Pd5Sn in C2/m, #12, (100)-oriented surface, slab thickness = 8.3 Å / DFT (r2SCAN) / density of states within about 0.2 eV of the Fermi energy 0.907 states/eV per atom
Co4Ni3 in Immm, #71 / vdW-DF2 / density of states within about 0.2 eV of the Fermi energy 1.063 states/eV per atom / spin polarization near E_F -71.36 % / largest local magnetic moment (spin contribution) 1.623 Bohr magnetons
Eu in P63/mmc, #194, (11-20)-oriented surface, slab thickness = 11.4 Å / DFT (PBEsol) / density of states within about 0.2 eV of the Fermi energy 2.031 states/eV per atom / spin polarization near E_F 46.20 % / largest local magnetic moment (spin contribution) 7.343 Bohr magnetons
Ta3Nb2C5 in Immm, (010) surface, 6.7 Å film / DFT (PBEsol) (remark: doubtful) / density of states within about 0.2 eV of the Fermi energy 0.317 states/eV per atom
NiAl2 in Immm, #71, (100)-oriented surface, slab thickness = 7.8 Å / DFT (r2SCAN) / density of states within about 0.2 eV of the Fermi energy 0.297 states/eV per atom
CuNb2Se6 in C2/m, sheet, 2 layers / r2SCAN+D3(BJ) / density of states within about 0.2 eV of the Fermi energy 0.382 states/eV per atom
MnPt5 in Cmmm, #65, (100)-oriented surface, slab thickness = 7.7 Å / DFT (PBEsol) / density of states within about 0.2 eV of the Fermi energy 1.135 states/eV per atom / spin polarization near E_F 24.47 % / largest local magnetic moment (spin contribution) 4.088 Bohr magnetons
Y4PdNi in C2/c, #15, (001)-oriented surface, slab thickness = 7.7 Å / DFT (PBEsol) / density of states within about 0.2 eV of the Fermi energy 1.258 states/eV per atom
Ir2CoZn, (100)-cut slab, approximately 9 Å thick / DFT (r2SCAN) (remark: doubtful) / density of states within about 0.2 eV of the Fermi energy 0.749 states/eV per atom / spin polarization near E_F -26.64 % / largest local magnetic moment (spin contribution) 2.009 Bohr magnetons
V5Co in Cmmm, #65, (010)-oriented surface, slab thickness = 18.3 Å / DFT (LDA) / density of states within about 0.2 eV of the Fermi energy 1.233 states/eV per atom
Sc5HfN6 in C2/m, #12, (010)-oriented surface, slab thickness = 4.7 Å / DFT (r2SCAN) / density of states within about 0.2 eV of the Fermi energy 0.223 states/eV per atom
VFe4Pt5 in P4/mmm, #123 / optB88-vdW / density of states within about 0.2 eV of the Fermi energy 0.719 states/eV per atom / spin polarization near E_F -19.31 % / largest local magnetic moment (spin contribution) 2.901 Bohr magnetons
Ti4CrPd3 in P4/mmm, #123, (110)-oriented surface, slab thickness = 4.1 Å / DFT (r2SCAN) / density of states within about 0.2 eV of the Fermi energy 1.167 states/eV per atom / spin polarization near E_F 9.11 % / largest local magnetic moment (spin contribution) 2.879 Bohr magnetons
Sc2CuS, (110)-cut slab, thickness: approx. 10 Å, indexing: ordered cell / DFT (r2SCAN) / density of states within about 0.2 eV of the Fermi energy 0.675 states/eV per atom
AuZnGe in F-43m / optPBE-vdW / density of states within about 0.2 eV of the Fermi energy 0.296 states/eV per atom / average band velocity magnitude at E_F 10.32 10⁵ m/s
MgTi2Mo in P4/mmm, (110) surface, 6.8 Å film / DFT (PBEsol) / density of states within about 0.2 eV of the Fermi energy 1.268 states/eV per atom
La3CSb in P63/mmc, #194, (10-10)-oriented surface, slab thickness = 12.1 Å / DFT (r2SCAN) / density of states within about 0.2 eV of the Fermi energy 1.084 states/eV per atom
Rh5Cu in P4/mmm, #123 / r2SCAN+rVV10+SOC / density of states within about 0.2 eV of the Fermi energy 1.253 states/eV per atom
Pt3Pd2Zn4 in P-3m1, (10-10) surface, 11.1 Å film / HISS / density of states within about 0.2 eV of the Fermi energy 0.276 states/eV per atom
Au4InSn2 in Pbam, (010) surface, 15.6 Å film / DFT (LDA) / density of states within about 0.2 eV of the Fermi energy 0.348 states/eV per atom
TiRuCoGe in F-43m / DFT (r2SCAN) / density of states within about 0.2 eV of the Fermi energy 0.356 states/eV per atom / average band velocity magnitude at E_F 3.448 10⁵ m/s / spin polarization near E_F 98.34 % / largest local magnetic moment (spin contribution) 1.104 Bohr magnetons
Fe5Pt4Pd in P2/m, #10, (110)-oriented surface, slab thickness = 4.6 Å / HSE12s / density of states within about 0.2 eV of the Fermi energy 0.287 states/eV per atom / spin polarization near E_F -0.34 % / largest local magnetic moment (spin contribution) 3.600 Bohr magnetons
SrY4In5 in P4/mmm, #123, (110)-oriented surface, slab thickness = 10.6 Å / HISS / density of states within about 0.2 eV of the Fermi energy 0.485 states/eV per atom
Hf5MnRh4 in P4/mmm, #123, (110)-oriented surface, slab thickness = 6.8 Å / DFT (r2SCAN) (remark: doubtful) / density of states within about 0.2 eV of the Fermi energy 0.556 states/eV per atom / spin polarization near E_F -16.58 %
PdNi2Al3 in P4/mmm, #123, (101)-oriented surface, slab thickness = 13.8 Å / hybrid DFT (HSE06) / density of states within about 0.2 eV of the Fermi energy 0.316 states/eV per atom
FeCoPt in I4mm, #107, (100)-oriented surface, slab thickness = 4.0 Å / DFT (PBEsol) / density of states within about 0.2 eV of the Fermi energy 0.967 states/eV per atom / spin polarization near E_F -61.16 % / largest local magnetic moment (spin contribution) 2.927 Bohr magnetons
CaMgIn in Pnma, (001) surface, 8.7 Å film / DFT (PBEsol) / density of states within about 0.2 eV of the Fermi energy 0.879 states/eV per atom
Pt2GeSi in Pmma, (100) surface, 4.9 Å film / DFT (PBEsol) / density of states within about 0.2 eV of the Fermi energy 0.187 states/eV per atom
Ti2Nb, (001)-cut slab, ca. 13 Å thick, outermost titanium exchanged for hafnium / hybrid DFT (HSE06) / density of states within about 0.2 eV of the Fermi energy 1.281 states/eV per atom
YPd2Si2, (100)-cut slab, approximately 8 Å thick / HSEsol (remark: doubtful) / density of states within about 0.2 eV of the Fermi energy 0.441 states/eV per atom
SrLaPt2P2 in P-3m1, #164, (11-20)-oriented surface, slab thickness = 8.3 Å / DFT (r2SCAN) / density of states within about 0.2 eV of the Fermi energy 0.584 states/eV per atom
LaY2Sc2, (101)-cut slab, ≈12-Å-thick layer with the outermost Sc substituted by Zr, indices in the ordered crystal's lattice basis / DFT (PBEsol) / density of states within about 0.2 eV of the Fermi energy 1.713 states/eV per atom